First-principles data

Task: estimate the r2SCAN+SOC result for the (100) surface of BaPt2As2 (I4/mmm) (6.7 Å film).
Answer: work function 3.8 eV

Task: estimate the r2SCAN+D3(BJ)+SOC result for P_Se (site 7 of 7) in ZrPt3TeSe7 (P3m1, trigonal) (1-in-21 replacement) (remark: doubtful: it includes the strain energy of another functional's geometry).
Answer: substitution energy 0.2 eV

Q: What does HSE06 give for Se_Te (next to 4 Ba and 2 Ca) in ordered Ba0.75Ca0.25Te (P2/c, monoclinic) (x_Se = 6.25%)?
A: The calculated widest gap near the Fermi level is 2.308 eV and the calculated gap between filled and empty levels is 2.308 eV.

Q: What does vdW-DF give for the (100) NbVO4 surface (P-42_1m, tetragonal) (4.7-Å-thick slab)?
A: The ionization energy is 5.2 eV.

Q: What does rVV10 give for an atomically thin sheet of beta-TeI (layer count 1)?
A: The ionization energy is 5.9 eV.

Task: estimate the PBEsol result for AlGaZnO4 (Imma, orthorhombic).
Answer: static dielectric constant 10

Task: estimate the HSE06 result for Pd3Ag5Pt2Nb2 (Cm, monoclinic).
Answer: calculated band gap 0.0 eV

Task: estimate the LDA result for V_In^0 (10-fold site) in In9Zr2 (P-3, trigonal) (In-rich limit, 33-atom supercell) (remark: doubtful: it includes the strain energy of another functional's geometry).
Answer: formation energy 0.7 eV

Task: estimate the GAM result for Sb substituting for S (site 1 of 3) in Ba2HgS3 (Pnma) (1 in 24).
Answer: net spin moment of the cell 1.002 μB and largest spin moment on one atom 0.287 μB

Q: What does EAM (force field) give for NiPd4Fe4 (I4/mmm, tetragonal)?
A: The volume is 13 Å³ per atom.

Task: estimate the HSE06 result for Bi_Sn (next to 2 S and 4 Se) in Sn2Pb3S4Se (I4mm, tetragonal) (1-in-10 replacement).
Answer: calculated gap between filled and empty levels 0.000 eV

Q: What does PBEsol give for the (001) Sn4Ag3 surface (C2/m, monoclinic) (5.5-Å-thick slab)?
A: The work function is 4.3 eV.

Task: estimate the SOGGA result for Zr2Ti2VC5 (R-3m).
Answer: density of states within about 0.4 eV of the Fermi level 0.266 states/eV per atom

Task: estimate the PBEsol result for the (10-10) AlCu3Ti2 surface (P6_3/mmc, hexagonal) (8.5-Å-thick slab).
Answer: density of states within about 0.2 eV of the Fermi level 0.856 states/eV per atom, spin polarisation near the Fermi level 16.78 % and largest spin moment on one atom 1.006 μB

Task: estimate the HSE06+D3(BJ) result for As_Se (site 3 of 5) in Zr2HfSSe5 (P3m1, trigonal) (1-in-20 replacement) (remark: doubtful: it includes the strain energy of another functional's geometry).
Answer: substitution energy 2.5 eV

Task: estimate the PBEsol result for Na_Mg in V2MgO4 (I4_1/amd, tetragonal) (1-in-4 replacement) (remark: not the ground state).
Answer: density of states within about 0.4 eV of the Fermi level 0.649 states/eV per atom, spin polarisation near the Fermi level 77.67 %, net spin moment of the cell 14.38 μB and largest spin moment on one atom 1.422 μB

Task: estimate the LDA result for Mg7NaC12 (P1, triclinic) (intermediate pair configuration).
Answer: calculated gap between filled and empty levels 0.000 eV

Task: estimate the MACE-MPA-0 (machine-learned potential) result for Ni2PtFe3 (Cmmm, orthorhombic).
Answer: bulk modulus 180 GPa

Q: What does PBEsol give for a neutral In interstitial in Zr3Co2In3 (P31m) (24-atom cell, from the pure elements)?
A: The formation energy is 2.7 eV.

Task: estimate the r2SCAN+rVV10 result for Co5NiCu (R3m).
Answer: density of states within about 0.2 eV of the Fermi level 0.804 states/eV per atom, spin polarisation near the Fermi level -67.30 % and largest spin moment on one atom 1.953 μB

Task: estimate the MS0 result for the (11-20) HfTeH2 surface (R3m, rhombohedral) (8.9-Å-thick slab).
Answer: ionization energy 4.9 eV

Q: What does PBEsol give for NiMnFeCa4C5 (Cm, monoclinic) (remark: doubtful: the cell and its end members may not have kept one structure)?
A: The energy of mixing from Ca4FeNi2C5 and Ca4FeMn2C5 in the C2/m structure is -11.50 meV/atom.

Q: What does CHGNet 0.3.0 (machine-learned potential) give for the (111) NiCo3 surface (Pm-3m, cubic) (8.0-Å-thick slab)?
A: The surface energy is 1.4 J/m².

Task: estimate the r2SCAN result for Zn3As2O8 (P-1, triclinic).
Answer: formation energy -1.5 eV per atom